Q: What does PBE give for AlHfLuNb (space group Pmm2)?
A: The DOS within ~0.2 eV of EF is 1.284 states/eV per atom and the average band velocity magnitude at EF is 2.556 10⁵ m/s.

Q: What does PBEsol give for NaNbO3 (space group Amm2)?
A: The formation enthalpy is -2.59 eV per atom.
Measurements on NaNbO3 (rhombic, Pbcm) find a formation enthalpy of -1325 kJ/mol (298 K).

Q: What does r2SCAN give for Th2SbN2 (space group I4/mmm) (remark: without LO-TO splitting)?
A: The highest optical phonon frequency at Γ is 554 cm-1.

Task: estimate the PBE result for CNbTa (space group P3m1) (+3% [0001] uniaxial strain, lateral dimensions fixed).
Answer: average distance from each atom to its closest neighbor 2.209 Å, minimum distance from Ta to its nearest neighbors 2.205 Å and longest Ta bond length in the first coordination shell 2.212 Å

Task: estimate the PET-OMat-S (machine-learned potential) result for Co4Fe3Ni2Si3 (space group P-3m1).
Answer: formation enthalpy -0.33 eV per atom

Q: What does r2SCAN+rVV10 give for PtSi (space group P213)?
A: The DOS within ~0.2 eV of EF is 0.190 states/eV per atom.

Q: What does PBE give for Cd3LuNi (space group Pm-3m)?
A: The largest atomic spin magnetic moment is 0.000 μB.

Q: What does PBEsol give for O6Sr2TiZr (space group P4/mmm)?
A: The formation enthalpy is -3.27 eV per atom.